Calculated properties

Q: What does HSE06 give for NiVSb2 [P63/mmc]?
A: The single-crystal elastic constant C33 is 205.5 GPa, the single-crystal elastic constant C44 is 96.18 GPa, the ν_VRH is 0.291, the longitudinal sound velocity v_l (polycrystalline) is 5.061 km/s, the polycrystalline shear wave velocity is 2.746 km/s and the Debye temperature Θ_D from the average sound velocity is 348.7 K.

Task: estimate the PET-OMat-S (machine-learned potential) result for ordered CdSiP0.5As1.5 [Cm] (P1 order with 50% unlike pairs).
Answer: K_0 56 GPa

Q: What does SevenNet-0 (machine-learned potential) give for CrTiTaC3 [Imm2]?
A: The heat of formation is -0.46 eV per atom.

Task: estimate the r2SCAN-L result for LaNiNb2O7Cl [P4/mmm].
Answer: maximum site-projected spin moment 1.655 μ_B

Q: What does SevenNet-l3i5 (machine-learned potential) give for Y4PdGa3 [Imm2]?
A: The heat of formation is -0.72 eV per atom.

Task: estimate the DSH result for Rb2MgMnF6 [P4/mmm] (+0.5% biaxial strain in the (001) plane) (remark: not the ground state).
Answer: calculated band gap 9.26 eV

Task: estimate the PET-OMat-S (machine-learned potential) result for CoNi3Cu2 [P3m1] (+2.4% uniaxial strain along [11-20]).
Answer: strain-induced change in total energy 3.852 meV atom⁻¹ and uniaxial tensile stress (negative in compression) 4.446 GPa

Q: What does PBEsol+SOC give for 2H-copper gallium oxide [P63/mmc]?
A: The calculated band gap is 0.93 eV.
In the lab, CuGaO2 (delafossite) shows an optical gap of 3.6 eV (direct absorption edge).

Q: What does MS0 give for PoSe3 [Im-3m] (+2.25% biaxial strain in the (001) plane) (remark: doubtful: the k-mesh, or the interpolation on it, may be too coarse)?
A: The DOS near E_F (about ±0.2 eV) is 0.592 states/eV per atom and the average band velocity magnitude at E_F is 12.16 10⁵ m/s.

Task: estimate the GFN1-xTB (tight binding) result for Ag8Zr [I4/mmm].
Answer: single-crystal elastic constant C44 31.96 GPa, ν_VRH 0.399, longitudinal sound velocity v_l (polycrystalline) 3.812 km/s, polycrystalline shear wave velocity 1.563 km/s and Debye temperature Θ_D from the average sound velocity 195.4 K

Q: What does PBEsol give for ordered Sn0.25Ge0.125Si0.625 [Amm2]?
A: The K_0 is 73 GPa.

Q: What does WC give for MoCo3Si4 [R3] (+3% biaxial strain in the (10-10) plane) (remark: doubtful: the average over energy may be far from the value at the Fermi level itself, and can even change the other way)?
A: The DOS near E_F (about ±0.2 eV) is 0.758 states/eV per atom.